First-principles data

HSE06 ΔSCF on r2SCAN+rVV10 geometries predicts that an S atom (in ClHSSb; bonded to H and Sb; accepting an H bond from O) of the adsorbed product of the step O-SbCl2* + H2S → O-SbCl(SH)* + HCl (earlier: SbCl3 binds at O-H and loses Cl as HCl) on hydroxylated α-cristobalite SiO2(101) (single silanols, 4.9 OH/nm²) (surface concentration Γ = 0.61 nm⁻²) (remark: not checked against measurements; the product may have lower forms; less sure, as electrons probably drifted into a level that the hole pulls down) has a core-level S 2p3/2 binding-energy shift (relative to S bonded to 2 H in gaseous H2S) of -1.60 eV.
PBEsol ΔSCF on r2SCAN+rVV10 geometries gives an S atom (in COS; bonded to C, and to Hf of the surface) of reacted COS (turned into CHO2S (with OH from the slab, on Hf)) on hydroxyl-covered monoclinic HfO2(-111) with OH densities of 2.3 nm⁻² (terminal) and 2.3 nm⁻² (bridging) (surface concentration Γ = 0.76 nm⁻²) (remark: not checked against measurements; other products may be lower) a core-level S 2p3/2 binding-energy shift (relative to S bonded to C in gaseous COS) of -3.27 eV.